Computed values

DD-RSH-CAM gives an interstitial W atom in hexagonal MoSi₂ a shortest W–Si separation, defect charge +2 of 2.28 Å and a shortest W–Si separation, defect charge 0 of 2.24 Å. hybrid DFT (HSE06) gives a W-on-Si substitution in tetragonal ordered Ge₀.₂₅Si₀.₇₅ (space group No. 115) (ordered alloy, Wyckoff 1c, site NN: 4 Si, d_avg = 2.36 Å) a shortest W–Si separation, defect charge -1 of 2.41 Å and a W displacement from the ideal lattice site, charge state -1 of 0.04 Å.